First-principles data

Calculations on BaZnHgAlGe (space group C2) with r2SCAN yield an avg. distance from Hg to its 4 NNs of 2.702 Å.
Calculations on Cd5HgS3Se3 (space group No. 8) with r2SCAN yield an avg. distance from Hg to its 4 NNs of 2.619 Å and an avg. distance from Cd to its 4 NNs of 2.605 Å.
Calculations on BeZnHg3Te5 (space group P1) with HSE06 yield an avg. distance from Hg to its 4 NNs of 2.833 Å.
Calculations on BeCd2Hg2S5 (space group No. 1) with HSE06 yield an avg. distance from Hg to its 4 NNs of 2.563 Å.